| compound | symmetry | case | theory | result |
|---|---|---|---|---|
| Cd₂ZnHgSe₂Te₂ | Pm | 1 + 1 superlattice | PET-MAD-S 1.6 (machine-learned potential) | shear modulus (Hill average) 15.88 GPa; Young's modulus (Hill average) 42.57 GPa; Poisson's ratio (Hill average) 0.340; longitudinal speed of sound in a polycrystal 3.259 km/s; transverse speed of sound in a polycrystal 1.605 km/s; elastic Debye temperature 171.8 K |
| TaZrNbN₃ | P3m1 | - | PET-OMat-S (machine-learned potential) | elastic constant C44 160.2 GPa; highest zone-centre vibration of the computed cell 510.5 cm⁻¹; Poisson's ratio (Hill average) 0.361; longitudinal speed of sound in a polycrystal 6.311 km/s; transverse speed of sound in a polycrystal 2.944 km/s; elastic Debye temperature 439.8 K |
| InGa₂AlAs₂P₂ | Pm | 3 + 3 superlattice | DFT-PBEsol | hole mass (harmonic mean over directions) 0.158 m_e |
| FeCo₂Mn | P4/mmm | - | DFT-r2SCAN | net moment 2.4 μB/atom |